crystal & system & method & remark & result \\
\hline
a free-standing (100) film of 6 cation layers cut from polar orthorhombic (Pca21) ZrO2 & polar axis c, in-plane lattice relaxed, with areas as cut, bare & HSE06 on r2SCAN+rVV10 geometries & not checked against measurements; the film left that phase as it relaxed, and what it became depends on the search; the k-mesh can miss a band edge & ionisation energy (mean of both faces) 9.08 eV; electron affinity (mean of both faces) 3.53 eV; calculated band gap (counting any surface states) 5.55 eV \\
a free-standing (101) film of 8 cation layers cut from polar orthorhombic (Pca21) HfO2 & polar axis c, with 3 × (O replaced by NH) on each face per 36 Å² cell & HSE06 on r2SCAN+rVV10 geometries & this method missed its lab check; it may have no barrier to the lower form; sensitive to the arrangement of H; only metastable; the k-mesh can miss a band edge & ionisation energy (from the bulk band edge, polarization's positive face) 5.59 eV; ionisation energy (from the bulk band edge, polarization's negative face) 7.56 eV \\
m-Hf$_{0.5}$Zr$_{0.5}$O$_2$ ($\bar{1}$01) slab in vacuum (P21/c, 8 cation layers) & planes occupied alternately by Hf and Zr, each termination modified by 1 × (2 N instead of 3 O) in a 35 Å² cell & r2SCAN+rVV10 & not checked against measurements; the k-mesh can miss a band edge & ionisation energy (mean of both faces) 6.40 eV; electron affinity (mean of both faces) 2.52 eV; calculated band gap (counting any surface states) 3.87 eV \\